First-principles data

gas-phase ion-pair formation e⁻ + GeMe(OH)3 → GeMe(OH)2⁺ + OH⁻ + e⁻ / B2GP-PLYP-D3(BJ)//ωB97X-D3(BJ) (remark: not checked against measurements) / thermodynamic threshold (T = 0 K) 9.72 eV